Calculated properties

orthorhombic AuSnZr in Pnma by PET-MAD-S 1.6 (machine-learned potential) (remark: doubtful: it relaxed to a cell whose proportions differ from the given one's by over 8%) -> volume 21.0 Å³ per atom
tetragonal P5ScY4 in I4/m by PET-OMat-S (machine-learned potential) -> volume 22.0 Å³ per atom
cubic Ca2CdSn in Fm-3m by DFT-PBEsol -> reflectance at 589 nm 54.30 %, refractive index at 589 nm 2.463, extinction coefficient at 589 nm 3.093, refractive index at 193 nm 0.678, extinction coefficient at 193 nm 1.429
tetragonal RuTi7 in I4/mmm by DFT-HSE06 -> volume 16.3 Å³ per atom